formula, system, functional, remark, "integrated IR absorption intensity per cell, polarised along the surface normal [km/mol]"
alpha-cristobalite SiO2 (101) surface carrying 4.9 × 10¹⁴ single silanols/cm², "band of the O-H stretch of hydrogen-bonded OH bonded to Si (the highest in wavenumber of 3 such; one mode per cell) at the reacting site after the step O-SiMe3* + Sn(NMe2)4 → O-Sn(NMe2)3* + SiMe3(NMe2) (earlier: SiMe3(NMe2) binds at O-H and loses NMe2 as HNMe2), supercell cross-section 1.6 nm²", rev-vdW-DF2, not checked against measurements; the product may have lower forms, 16